{"compound": "Cs4BeAs2", "space_group": "R-3m, rhombohedral", "method": "SG4", "calculated bandgap energy [eV]": 1.05}
{"compound": "Ta3NbSb4O4", "space_group": "P1", "method": "LDA", "calculated bandgap energy [eV]": 0.00}
{"compound": "BaGd2O3", "space_group": "P-3m1, trigonal", "method": "PBEsol", "remark": "not the ground state", "calculated bandgap energy [eV]": 0.00}
{"compound": "Hf2Zr2CN", "space_group": "Cmmm, orthorhombic", "method": "WC", "calculated bandgap energy [eV]": 0.00}
{"compound": "palmierite-type Ba3Nb2O8", "space_group": "R-3m, rhombohedral", "method": "DD-RSH-CAM", "calculated bandgap energy [eV]": 7.72}
{"compound": "K2Na2OSe", "space_group": "P4mm, tetragonal", "system": "biaxially strained by +0.8% in the (100) plane", "method": "LDA", "calculated bandgap energy [eV]": 1.70}
{"compound": "ZnAlSbTe", "space_group": "R3m", "system": "+2% uniaxial strain along [1-100], other dimensions held", "method": "LC-ωPBE", "calculated bandgap energy [eV]": 6.22}
{"compound": "KB2AsO6", "space_group": "R-3, rhombohedral", "method": "PBEsol", "calculated bandgap energy [eV]": 3.71}
{"compound": "RbCsPdC2", "space_group": "P3m1, trigonal", "method": "TASK", "calculated bandgap energy [eV]": 2.47}
{"compound": "Ca3SiO5", "space_group": "P-43m, cubic", "system": "constrained to the Ca3GeO5 lattice", "method": "DD-RSH-CAM", "calculated bandgap energy [eV]": 6.52}
{"compound": "ordered Ge0.25Sn0.75O2", "space_group": "C2/m, monoclinic", "method": "HSEsol", "calculated bandgap energy [eV]": 2.70}
{"compound": "SnPbGe2", "space_group": "Pmc2_1, orthorhombic", "system": "biaxially strained by +1.6% in the (001) plane", "method": "AM05+SOC", "calculated bandgap energy [eV]": 0.00}